DFT results

At the LAK ΔSCF on r2SCAN geometries level, an O atom (neighbours In at 2.02 Å (which has 4 O), In at 2.06 Å (6 O), In at 2.22 Å (6 O); 3.05 Å from the defect) at an O vacancy holding one H (charge +1; as H on metal; the missing O was bonded to 3 In and 1 Ga; nearest metals Ga at 1.8 Å, In at 2.3 Å, In at 2.4 Å, In at 2.8 Å and In at 3.7 Å) in amorphous In-Ga oxide (In:Ga = 3:1) (remark: not checked against measurements; a learned potential made the glass; without the cell's charged background, about 0.2 eV higher per unit of positive charge) shows an O 1s core-level binding energy shift relative to the O average in the defect-free film of 0.35 eV.

According to LAK ΔSCF on r2SCAN geometries, an O atom (neighbours Ga at 1.82 Å (which has 4 O), Ga at 1.88 Å (4 O), In at 2.28 Å (6 O); 2.59 Å from the defect) at an O vacancy (charge 0; the missing O was bonded to 2 In and 1 Ga; nearest metals In at 1.7 Å, In at 2.1 Å, Ga at 2.4 Å, Ga at 3.1 Å and Ga at 3.4 Å) in amorphous InGaZnO4 generated with a cooling rate of 270 K/ps (remark: not checked against measurements; a learned potential made the glass; the structure isn't a minimum in HSE06) has an O 1s core-level binding energy shift relative to the O average in the defect-free film of 0.71 eV.

At the HSE06 ΔSCF on r2SCAN geometries level, the H_i–Al_Si center in α-quartz SiO2 (charge 0, atom: O with 1 Si at 1.59 Å and 1 Al at 1.69 Å, 1.7 Å from the defect) (remark: such values missed their lab check) shows an O 1s XPS chemical shift relative to the defect-free host of -1.16 eV.

According to r2SCAN ΔSCF, a hydroxyl's O at interstitial H (charge -1; with two electrons trapped on metals) in amorphous multicomponent oxide with In, Ga and Zn cations in a mole ratio of 2:1:1 (remark: a learned potential made the glass; without the cell's charged background, about 0.2 eV higher per unit of positive charge; most sites may ionize in a larger cell; some sites aren't minima in HSE06; most sites include a lasting rearrangement of the glass; most sites are probably less stable than at charge +1) has a mean O 1s binding energy of the 3 sites bound to 1 In, 1 Ga and 1 Zn minus that of all O atoms in the defect-free film of 2.01 eV and an O 1s core-level binding energy shift relative to the O average in the defect-free film, averaged over the 3 sites bonded to 1 In and 2 Zn of 0.86 eV.

At the r2SCAN ΔSCF level, an O atom (bonded to 2 Ti at 2.05 to 2.14 Å and 2 Hf at 2.17 to 2.18 Å; 2.1 Å into the monoclinic HfO2(010) from the electrode's outer plane) in a stack of O-enriched TiN(001)/monoclinic HfO2(010)/TiN(001) heterostructure (O excess of 7.5 nm⁻²) (remark: atoms' shifts narrowly missed their lab check; one small model of the interface; the shift's zero is unsure by a few tenths of an eV) shows a ΔEB(O 1s) relative to the m-HfO2(010) average taken 3–5.5 Å from the metal electrode of -0.89 eV.

At the r2SCAN ΔSCF level, the V_O–V_Ge center in argutite (GeO2) (charge -2, atom: O with 2 Ge at 1.74 to 1.76 Å, 2.0 Å from the defect) (remark: such values missed their lab check) shows an O 1s XPS chemical shift relative to the defect-free host of -2.42 eV, an initial-state term of ΔEB(O 1s) (defective minus perfect crystal) of -2.62 eV and a final-state contribution to the O 1s core-level shift relative to the perfect crystal of 0.20 eV.

According to r2SCAN ΔSCF on HSE06 geometries, an O atom (bonded to 2 Al at 1.69 to 1.74 Å with an angle of 130°; 3.0 Å from the defect's centre; 1.2 Å into the amorphous Al2O3 from the interface at the N face (000-1) of Al0.25Ga0.75N) at an O vacancy (charge +2; 3.9 Å into the amorphous Al2O3 from the interface at the N face (000-1) of Al0.25Ga0.75N) in a stack of (0001) Al0.25Ga0.75N capped with Al2O3 (remark: atoms' shifts narrowly missed their lab check; one small model of the interface; the glass has partly ordered; includes a wider rearrangement of the stack; atoms move off their sites) has an O 1s core-level shift relative to the same atom in the defect-free structure of -1.30 eV.

At the PBEsol ΔSCF on HSE06 geometries level, an O atom (bonded to 1 H at 0.96 Å and 1 Si at 1.65 Å with an angle of 116°; 0.7 Å into the amorphous SiO2 from the interface) in a stack of Si(111) with an overlayer of SiO2 (model 2) (remark: atoms' shifts narrowly missed their lab check; one small model of the interface) shows an O 1s CLS vs. mean BE inside a-SiO2 of -1.12 eV, an initial-state O 1s core-level shift with respect to the average line position inside the a-SiO2 of -0.31 eV and a final-state term of ΔEB(O 1s) relative to the mean line inside the a-SiO2 of -0.81 eV.